{"compound": "cubic Mg3P2", "system": "arsenic-for-phosphorus substitution (As_P) (site 1 of 2), 1 in 16", "method": "PBE", "remark": "doubtful: it includes the strain energy of another functional's geometry", "substitutional energy [eV]": 0.19}
{"compound": "cubic Mg2Ge", "system": "antimony-for-germanium substitution (Sb_Ge), 1 in 8", "method": "PBEsol", "substitutional energy [eV]": 0.05}
{"compound": "InAlPAs", "space_group": "Pmm2", "system": "magnesium-for-aluminum substitution (Mg_Al), 1 in 8", "method": "optB88-vdW", "remark": "doubtful: it includes the strain energy of another functional's geometry", "substitutional energy [eV]": 0.75}
{"compound": "Ga2AlAs3", "space_group": "P63mc", "system": "cadmium-for-gallium substitution (Cd_Ga) (site 2 of 2), 1 in 12", "method": "SevenNet-0 (machine-learned potential)", "substitutional energy [eV]": 0.61}